{"compound": "monoclinic LiCo3O6", "space_group": "C2/m", "system": "(001) biaxial strain, ε = +2%", "method": "GGA-PBEsol", "maximum distance from Li to its first-shell neighbors [angstrom]": 2.186, "ε_zz (z normal to the (001) plane) [%]": -1.468}
{"compound": "monoclinic LiVO3", "system": "ε_[001] = -1.5%, uniaxial", "method": "GGA-PBEsol", "maximum distance from Li to its first-shell neighbors [angstrom]": 2.230, "average lateral strain [%]": 0.570}
{"compound": "monoclinic Li2TaNbO6", "space_group": "C2", "system": "ε_[010] = +2.4%, uniaxial", "method": "GGA-PBEsol", "maximum distance from Li to its first-shell neighbors [angstrom]": 2.062, "average lateral strain [%]": -0.205}
{"compound": "monoclinic Li4AgF5", "space_group": "C2/m", "system": "(001) biaxial strain, ε = -0.75%", "method": "GGA-PBEsol", "maximum distance from Li to its first-shell neighbors [angstrom]": 2.110, "ε_zz (z normal to the (001) plane) [%]": 0.785}
{"compound": "LiCu4BiO4", "space_group": "C2", "system": "-1% biaxial strain in the (001) plane", "method": "GGA-PBEsol", "maximum distance from Li to its first-shell neighbors [angstrom]": 2.066, "ε_zz (z normal to the (001) plane) [%]": 0.887}
{"compound": "trigonal LiCrPBr", "space_group": "P3m1", "system": "(0001) biaxial strain, ε = +4.5%", "method": "GGA-PBEsol", "remark": "doubtful", "maximum distance from Li to its first-shell neighbors [angstrom]": 2.796}
{"compound": "orthorhombic LiC", "space_group": "Immm", "system": "ε_[001] = -1.5%, uniaxial", "method": "GGA-PBE", "maximum distance from Li to its first-shell neighbors [angstrom]": 2.535, "average lateral strain [%]": 0.221}
{"compound": "Li4SnSiP4", "space_group": "Amm2", "system": "at 12 GPa", "method": "GGA-PBEsol", "maximum distance from Li to its first-shell neighbors [angstrom]": 2.444, "ΔV/V [%]": -16.48}